DFT results

formula  symmetry  functional  calculated direct gap Eg,dir [eV]
tetragonal ordered Zr0.75Hf0.25O2  P-4m2  TPSS  4.365